With harmonic transition-state theory on rev-vdW-DF2, we obtain for the reaction CH3CHC(O)CCHC* + O* → CH2CHC(O)CCHC* + OH* on Mo(110) (remark: this method missed its lab check on barriers) a log10 of the forward rate constant in s⁻¹ at 200 °C, per site at unit coverages of -1.0, a log10 of the forward rate constant in s⁻¹ at 300 °C, per site at unit coverages of 1.4, a log10 of the forward rate constant in s⁻¹ at 400 °C, per site at unit coverages of 3.1 and a log10 of the reverse rate coefficient in s⁻¹ per surface site at 300 °C, for unit coverages of the reacting species of 6.1.

With harmonic transition-state theory on optB88-vdW//rev-vdW-DF2, we obtain for Ru(PF<sub>3</sub>)<sub>5</sub>(ads) → Ru(PF<sub>3</sub>)<sub>4</sub>(ads) + PF<sub>3</sub>(ads) on I-covered Ru(0001), initial I coverage 2.5 atoms nm⁻² (periodic surface cell of 1.59 square nanometres) (remark: the same calculation in rev-vdW-DF2 missed its lab check on clean surfaces' barriers; the layer has a lower arrangement that the search missed; the search may have missed a lower arrangement of the layer; the saddle is mainly another motion than the bond's breaking; may be too fast, as any rise to the separated fragments isn't counted; a reactant or product has no intact minimum; further bonds break past the saddle) a log10 of the forward rate constant in s⁻¹ at 200 °C of 6.3, a log10 of the forward rate constant in s⁻¹ at 300 °C of 7.2, a log10 of the forward rate constant in s⁻¹ at 400 °C of 7.8 and a log10 of the reactive sticking coefficient at 300 °C, neglecting site blocking by the layer of -2.8.

With harmonic transition-state theory on r2SCAN+rVV10//rev-vdW-DF2, we obtain for the reaction Rh(CH2CHCHCH2)(Cp)* → Rh(Cp)* + CH2CHCHCH2* on Rh(211) (remark: the same calculation in rev-vdW-DF2 missed its lab check on barriers; DFT didn't follow the whole path; the slab's lower magnetic state isn't used) a log10 of the forward rate constant in s⁻¹ at 200 °C of 12.4, a log10 of the forward rate constant in s⁻¹ at 300 °C of 12.5, a log10 of the forward rate constant in s⁻¹ at 400 °C of 12.6, a log10 of the reverse rate coefficient in s⁻¹ per surface site at 300 °C, for unit coverages of the reacting species of 0.0 and a common logarithm of the reaction probability per molecule striking the surface from the gas at 300 °C of 0.0.

With harmonic transition-state theory on RPBE//rev-vdW-DF2, we obtain for the decomposition of surface-bound CH<sub>3</sub>CH<sub>2</sub>CHCH<sub>2</sub> to surface-bound CH<sub>3</sub>CHCHCH<sub>2</sub> and hydrogen adatom on Ir(111) a log10 of the forward rate constant in s⁻¹ at 200 °C of 6.5, a log10 of the forward rate constant in s⁻¹ at 300 °C of 7.6, a log10 of the forward rate constant in s⁻¹ at 400 °C of 8.4, a log10 of the reverse rate coefficient in s⁻¹ per surface site at 300 °C, for unit coverages of the reacting species of 5.3 and a common logarithm of the reaction probability per molecule striking the surface from the gas at 300 °C of -7.5.

Calculations on decomposition of surface-bound cyclo[CH(SiCl<sub>2</sub>)CHCHCHCH] to surface cyclopentadienyl and surface SiCl<sub>2</sub> on CoSi<sub>2</sub>(111) terminated by Si with harmonic transition-state theory on RPBE//rev-vdW-DF2 yield a log10 of the forward rate constant in s⁻¹ at 200 °C of 9.9, a log10 of the forward rate constant in s⁻¹ at 300 °C of 10.6, a log10 of the forward rate constant in s⁻¹ at 400 °C of 11.1 and a log10 of the reverse rate coefficient in s⁻¹ per surface site at 300 °C, for unit coverages of the reacting species of 7.5.